Sr2NBr (space group No. 166), fixed Sr2NCl cell by DFT (PBE) -> static dielectric constant κ 14
SnS (space group No. 62) by DFT (PBEsol) (remark: doubtful) -> static dielectric constant κ 45; vs lab value: static permittivity 32 (orthorhombic, distorted NaCl)